- manganese tantalum selenide MnTa2Se6 (space group C2/m, #12): r2SCAN+rVV10 energy of exfoliation 23.51 meV Å⁻²
- PrRhI (space group P-3m1): r2SCAN+D4 energy of exfoliation 10.7 meV Å⁻², exfoliation energy excluding the vdW contribution 2.67 meV Å⁻²